Calculated properties

With r2SCAN molecular dynamics, we obtain for the recoil ejection of Ru from the surface of pristine ruthenium (10-10) surface (Ru recoil launched 25° from the outward surface normal at a random unobstructed azimuth, the Ru being outermost with 8 Ru-Ru bonds to the surface, 0.92 nm² simulation cell, 0 K) (remark: not checked against measurements; r2SCAN probably overstates the slab's magnetism) an outward kinetic energy of the emitted ruthenium atom far from the surface, estimated for a recoil of 11.24 eV of 0.44 eV and an outward kinetic energy of the emitted ruthenium atom far from the surface, estimated for a recoil of 12.2 eV of 1.44 eV.
Calculations on near-interface H interstitial in HfSiO4/Si(001) (3.7 Å into the Si from interface 1, the upper (001) face of Si against HfSiO4, bonded to 2 Si at charge +1, bonded to 1 Si at charge -1, Fermi level at the VBM of Si, against H2 molecules) with HSE06 (remark: one site in one model; its depth differs with its charge; not checked against measurements) yield a formation energy (q = +1) of 0.80 eV and a formation energy (q = -1) of 1.48 eV.
Calculations on an interstitial Pt atom in hexagonal GaN (charge +1, spin 1/2, about C1 symmetry, nucleus: Ga with 4 N at 1.90 to 1.95 Å, 3.6 Å from the atom with the most spin) with PBEsol on HSE06 geometries yield an e²qQ/h for ⁶⁹Ga of -8.38 MHz and a net spin within the atom's Voronoi cell of 0.005 electrons.
With LAK on r2SCAN geometries, we obtain for a Ga atom (neighbours O at 1.81, 1.82 and 1.86 Å; nearest metal Ga at 2.85 Å; 1.98 Å from the defect) with the most spin in its sphere at an O vacancy with one H 3.4 Å away (charge 0; as H on metal; the missing O was bonded to 2 Ga and 1 Zn; the metals nearest to the vacant site are Ga at 1.3 Å, Ga at 2.0 Å, Zn at 2.6 Å, Zn at 3.1 Å and Zn at 3.4 Å) in amorphous 1:1:2 indium-gallium-zinc oxide (remark: a learned potential made the glass; this form is never the stable one in HSE06) a site-projected s spin magnetisation (PAW sphere) of 0.058 electrons, an atomic p spin population (PAW sphere) of 0.093 electrons and a d contribution to the atomic spin moment inside the PAW sphere of 0.012 electrons.
With r2SCAN on HSE06 geometries, we obtain for an interstitial Rh atom in alpha-Al2O3 (charge 0, spin 1/2, about C1 symmetry, nucleus: Rh with 5 O at 2.03 to 2.41 Å and 1 Al at 2.16 Å, part of the defect and with the most spin) (remark: transition-metal guests' couplings missed their lab check; the orbital term is left out, and may be large) an isotropic ¹⁰³Rh hyperfine coupling a of 126 MHz and an anisotropic ¹⁰³Rh hyperfine constant b (A∥ = a + 2b) of 23.6 MHz.
Calculations on an isolated S adatom on a 1T-HfS2 monolayer with rev-vdW-DF2 (remark: not checked against measurements) yield an adatom adsorption energy E_ads (gas-phase atom as zero, negative if bound) of -2.250 eV.
Calculations on the reaction O(surface) + H2S(g) → S(surface) + H2O(g) on initially bare α-MoO3(010), after replacing 5.4 O per nm² by S (1.29 nm² cell) with RPA@PBEsol//r2SCAN+rVV10 (remark: not checked against measurements; the slab may be too thin) yield an avg. reaction energy, zero to current coverage of -0.22 eV.
Calculations on a surface Zr atom (bonded to 6 O, and to Cl of the adsorbate; 1.5 Å below the adsorbate-free surface's top heavy atom) beside intact adsorbed AlMe2Cl on hydroxylated monoclinic ZrO2(-111) surface (4.5 bridging OH/nm²) (at a coverage of 0.75/nm²) with HSE06 ΔSCF on r2SCAN+rVV10 geometries (remark: its lab check passed, but had no case like this; partly dissociated, with a bond stretched by over 18%; a bond of the surface opens; less sure for a transition metal in a compound) yield a Zr 3d5/2 CLS relative to the substrate component of 0.14 eV.